DFT results

a mean-field microkinetic model on r2SCAN+rVV10//rev-vdW-DF2 (worse than guessing on published processes) predicts that thermal-mode ALD Mo on Mo(110) (precursor: Mo(CO)6, co-reactant: O3) (doses: 10 Pa for 2 s then 100 Pa for 10 s, with 5 s purges) (remark: this model missed its lab check; the model has no sink for the precursor's carbon, so any that stays limits growth; saturation is unsure, as dense layers rebuild the surface; unlimited, CVD-like growth from an endless supply of gas, with solid MoC favoured) has a net growth per cycle of molybdenum at a deposition temperature of 300 °C of 2300 atoms/nm².

a mean-field microkinetic model on r2SCAN+rVV10//rev-vdW-DF2 (worse than guessing on published processes) predicts that thermal ALD of MoSi2 on Si-terminated tetragonal MoSi2(112) from MoO2Br2, then SiHCl3, then H2 (doses: 10 Pa for 2 s then 100 Pa for 10 s then 100 Pa for 10 s, with 5 s purges) (remark: this model missed its lab check; some by-products' volatility is assumed; saturation is unsure, as dense layers rebuild the surface; no growth of MoSi2, with solid SiO2 favoured; that may be false, as this functional puts deposition too far uphill) has a net growth per cycle of molybdenum at a deposition temperature of 100 °C of 0.00 atoms/nm², a net growth per cycle of silicon at a deposition temperature of 100 °C of 0.00 atoms/nm², a net growth per cycle of molybdenum at a deposition temperature of 200 °C of 0.00 atoms/nm², a net growth per cycle of silicon at a deposition temperature of 200 °C of 0.00 atoms/nm², a net growth per cycle of molybdenum at a deposition temperature of 300 °C of 0.00 atoms/nm² and a net growth per cycle of silicon at a deposition temperature of 300 °C of 0.00 atoms/nm².

a mean-field microkinetic model on RPBE//rev-vdW-DF2 (worse than guessing on published processes) predicts that thermal atomic layer deposition of Mo3Si from MoBr4, followed by SiCl4 and then H2, on the Si-terminated Mo3Si(110) surface (doses: 10 Pa for 2 s then 100 Pa for 10 s then 100 Pa for 10 s, with 5 s purges) (remark: this model missed its lab check; growth from the precursor alone may be false; self-limited growth, off the film's composition) has a net growth per cycle of molybdenum at a deposition temperature of 300 °C of 0.79 atoms/nm² and a net growth per cycle of silicon at a deposition temperature of 300 °C of 0.00 atoms/nm².